DFT results

| compound | system | theory | remark | stable charge across the gap of amorphous In2O3 [e] |
|---|---|---|---|---|
| near-interfacial V_O in an amorphous HfO2/In2O3 bilayer, both layers amorphous | d = 4.2 Å from interface 2 into a-In2O3, local coordination 4 × In | r2SCAN meta-GGA | one site in one model; shallow levels aren't counted; the defect moves or rebonds away from this site; a lower structure may be missing | 2 |